Computed values

compound	system	method	remark	electric quadrupole coupling constant C_Q of the O-17 nucleus [MHz]
amorphous InGaZnO4	O atom (bonded to 2 In and 1 Ga; 3.93 Å from the defect) at interstitial H (charge -1; as a hydroxyl; nearest metals Ga at 2.4 Å, In at 2.6 Å, Ga at 2.7 Å, Zn at 2.8 Å and In at 3.3 Å)	LAK on r2SCAN geometries	such values missed their lab check; a learned potential made the glass; it may ionize in a larger cell; metals trap two of the electrons, and in HSE06 such forms are almost never as stable as charge +1	4.24